{"formula": "a free-standing (111) film of 2 cation layers cut from polar orthorhombic (Pca21) HfO2", "case": "polar axis c, in-plane lattice relaxed, with areas as cut, bare, faces named by its polarization as cut", "xc": "r²SCAN+rVV10", "remark": "not checked against measurements; the film left that phase as it relaxed, and what it became depends on the search", "interlayer separation Δz between cation planes 1 and 2 (plane 1 at the positive polar surface) [angstrom]": 3.269}
{"formula": "dried amorphous SiO2, with strained, exposed Si and 1.4 free OH per nm²", "case": "C atom (bonded to 2 H and 2 C; one of 2 alike) of intact adsorbed trimethyl(pyrrolidino)silane, coverage 0.69 per nm²", "xc": "HSE06 ΔSCF on r²SCAN+rVV10 geometries", "remark": "not checked against measurements; one small patch, and a learned potential made the glass; the surface is metastable, as it has a lower form", "core-level C 1s binding-energy shift (relative to C bonded to 2 H and 2 C in gaseous SiMe3(NC4H8)) [eV]": 0.34}
{"formula": "(CH3)2AlCl adsorbed on the Ge(111) surface with each topmost Ge bonded to a single H", "case": "coverage 0.80 per nm², intact", "xc": "r²SCAN+rVV10", "remark": "not checked against measurements", "ΔE_ads relative to ½ [Al(CH3)2Cl]2(g) [eV]": 0.22}
{"formula": "wurtzite AlN", "sg": "P63mc", "case": "interstitial B, charge +1, no free-carrier scattering, 1e20 defects/cm³", "xc": "PBEsol (partly with r²SCAN force constants) + T-matrix and Boltzmann transport", "remark": "the same calculation in r2SCAN missed its lab check on dopants that give free carriers; the defect's scattering is probably a little low", "defect contribution to the mean phonon scattering rate at 2 THz [ns⁻¹]": 0.80, "defect contribution to the mean phonon scattering rate at 3 THz [ns⁻¹]": 5.9, "defect contribution to the mean phonon scattering rate at 4 THz [ns⁻¹]": 40, "defect contribution to the mean phonon scattering rate at 6 THz [ns⁻¹]": 220, "defect contribution to the mean phonon scattering rate at 8 THz [ns⁻¹]": 130, "defect contribution to the mean phonon scattering rate at 12 THz [ns⁻¹]": 130}